4H-SiC (No. 186), pair made of aluminum substituting for silicon and aluminum substituting for silicon, 4H polytype, charge -1, spin 1/2, on the hexagonal site of Si and the hexagonal site of Si, about Cs symmetry, nucleus: Si with 4 C at 1.87 to 1.90 Å, 4.77 Å from the atom with the most spin, mean of 2 alike | DD-PBE0 on HSE06 geometries (remark: rough, as it's sensitive to the k-mesh; the isotropic part lacks core polarization) | isotropic part of the ²⁹Si hyperfine tensor 14.1 MHz | b(²⁹Si) (A∥ = a + 2b) -2.97 MHz